Computed values

## pristine Si$_{0.5}$Ge$_{0.5}$(100) in the p(2×2) asymmetric-dimer configuration, one impact of a neutral 50 eV Ar atom, incident at 75° from the normal, on a line that passes 1.98 Å from Ge at the top and 1.95 Å from Si 0.9 Å below the top, slab at 0 K, depths below the host's highest atom, negative above it
r2SCAN molecular dynamics results
remark: one trajectory, not a mean
distance of the incident particle from the nearest target atom 0.8 fs into the simulation: 3.87 Å
distance of the incident particle from the nearest target atom 5 fs into the simulation: 3.33 Å
distance of the incident particle from the nearest target atom 9.2 fs into the simulation: 2.83 Å
distance of the incident particle from the nearest target atom 13.4 fs into the simulation: 2.42 Å
distance of the incident particle from the nearest target atom 17.7 fs into the simulation: 2.15 Å
distance of the incident particle from the nearest target atom 22 fs into the simulation: 2.09 Å

## CHC/Mo(110), surface cell area 1.12 nm²
RPBE//rev-vdW-DF2 results
average formation energy per adsorbate at a coverage of 0.9 nm⁻², relative to gas-phase CH$_{4}$ and H$_{2}$: 1.72 eV
average formation energy per adsorbate at a coverage of 1.8 nm⁻², relative to gas-phase CH$_{4}$ and H$_{2}$: 1.68 eV
average formation energy per adsorbate at a coverage of 2.7 nm⁻², relative to gas-phase CH$_{4}$ and H$_{2}$: 1.69 eV
average formation energy per adsorbate at a coverage of 3.6 nm⁻², relative to gas-phase CH$_{4}$ and H$_{2}$: 1.70 eV
average formation energy per adsorbate at a coverage of 4.5 nm⁻², relative to gas-phase CH$_{4}$ and H$_{2}$: 1.87 eV
average formation energy per adsorbate at a coverage of 5.3 nm⁻², relative to gas-phase CH$_{4}$ and H$_{2}$: 2.00 eV

## SiFI3 on Ru/Si-terminated RuSi(110) (CsCl prototype)
optB88-vdW//rev-vdW-DF2 results
remark: the same calculation in rev-vdW-DF2 missed its lab check; some starts fell apart, so it may be short-lived
binding energy to the surface (negative if bound): -1.13 eV
formation energy relative to HF(g), SiH$_{4}$(g), HI(g) and H$_{2}$(g): -4.40 eV

## the gas-phase dissociative ionization e⁻ + c-C4H7F → C4H7 (SMILES [CH]1CCC1) + F⁺ + 2 e⁻, parent molecule: fluorocyclobutane
B2GP-PLYP-D3(BJ)//ωB97X-D3(BJ) results
remark: this method's mean absolute error is over its lab check's limit
thermochemical threshold at 0 K: 22.26 eV

## low-density a-InGaZnO$_{4}$ model with ρ = 5.53 g·cm⁻³, O atom (neighbours Ga at 1.81 Å (which has 5 O), Zn at 2.00 Å (5 O), In at 2.06 Å (6 O), Zn at 2.45 Å (5 O); 2.5 Å from the defect) at interstitial H (charge -1; as H on metal; nearest metals Zn at 1.7 Å, Ga at 1.8 Å, Zn at 2.2 Å, Ga at 2.9 Å and Ga at 3.1 Å)
r2SCAN ΔSCF results
remark: not checked against measurements; a learned potential made the glass; usually not the lowest form at this charge; without the cell's charged background, about 0.2 eV higher per unit of positive charge
O 1s core-level binding energy shift relative to the O average in the defect-free film: -0.52 eV

## Mo(NH2)Cp adsorbed on Mo/N-terminated β-Mo2N(001)
rev-vdW-DF2 results
minimum Mo(ads)-Mo(surf) bond distance: 2.69 Å
d(C_ads–Mo_surf), shortest: 2.45 Å
d(H_ads–Mo_surf), shortest: 2.12 Å
d(N_ads–Mo_surf), shortest: 2.14 Å
longest Mo–C bond in the adsorbed species: 2.35 Å
maximum C–C bond distance in the adsorbate: 1.45 Å

## dissociative electron capture by gaseous WHCl$_{3}$ to give WCl$_{3}$⁻ and atomic hydrogen
CCSD(T)//ωB97X-D3(BJ) results
remark: not checked against measurements
thermochemical threshold at 0 K: 0.94 eV

## Ru(0001) slab with an ordered (2×2) overlayer of O adatoms in threefold hcp positions (¼ monolayer), surface O atom (bonded to 3 Ru, and to Al of the adsorbate; 0.1 Å above the adsorbate-free surface's top heavy atom) beside intact adsorbed AlCl3, surface coverage 0.99 nm⁻²
PBEsol ΔSCF on r2SCAN+rVV10 geometries results
remark: its lab check passed, but had no case like this
O 1s binding energy (referenced to the Fermi level, calibrated to one measured line): 531.04 eV

## 4H-SiC, Y atom occupying a C lattice site, Wyckoff 2a site, 4-fold coordinated by Si, mean neighbour distance 1.89 Å
r2SCAN with HSE06 band edges results
remark: such peaks were too low in GaN; this method missed its lab check on levels
PL peak position for radiative hole capture by the -1 charge state: 2.34 eV

## Pt (Fm-3m), slip by 1/6[11-2] on (111), under 3% tensile strain along the plane's normal, counting the work against that constant stress
RPBE on r2SCAN geometries results
remark: not checked against measurements; the energy rises all the way to the end
unstable stacking fault energy γ$_{usf}$ with relaxation only normal to the slip plane: 196 mJ/m²

## a-InZnO (In:Zn = 5:1), O atom (bonded to 4 In; 3.40 Å from the defect) at an O vacancy holding one H (charge +1; as H on metal; the missing O was bonded to 4 In; nearest metals In at 2.2 Å, In at 2.3 Å, In at 2.5 Å, In at 2.7 Å and Zn at 2.9 Å)
LAK on r2SCAN geometries results
remark: such values missed their lab check; a learned potential made the glass; the sign means little, as η is near 1
C_Q(¹⁷O): -2.79 MHz

## BN (F-43m), coherent (111) twin boundary, rotation twin, p = 10×10²⁰ cm⁻³
PBEsol on r2SCAN geometries results
remark: not checked against measurements
planar fault energy: 76.0 mJ/m²